Relaxed structures from a DFT study of the gas-phase ligand exchange MoH2Cp2 + TiCl4 → MoHCp2Cl + TiHCl3

They can include metastable forms and fragments. Learned potentials proposed many of the starting structures.

The products' complex (10 C, 4 Cl, 12 H, 1 Mo and 1 Ti atoms, singlet), relaxed in ωB97X-D3(BJ):
28
pbc="F F F"
Mo 0.251 -0.169 -0.219
C -1.41 -1.473 -1.048
H -2.148 -1.11 -1.76
C -0.138 -2.059 -1.353
H 0.242 -2.254 -2.352
C 0.508 -2.429 -0.13
H 1.466 -2.931 -0.016
C -0.398 -2.093 0.915
H -0.203 -2.191 1.98
C -1.569 -1.52 0.362
H -2.414 -1.133 0.927
C 0.058 1.108 -2.088
H -0.834 1.112 -2.711
C 0.343 2.02 -1.039
H -0.304 2.81 -0.666
C 1.608 1.684 -0.501
H 2.053 2.175 0.361
C 2.149 0.571 -1.211
H 3.13 0.126 -1.063
C 1.187 0.233 -2.214
H 1.318 -0.522 -2.984
H -1.163 -0.301 2.591
H -0.941 0.782 0.509
Ti -0.775 1.294 2.665
Cl 0.145 3.274 1.929
Cl -0.516 1.239 4.829
Cl -2.934 1.636 2.281
Cl 1.285 0.123 2.008
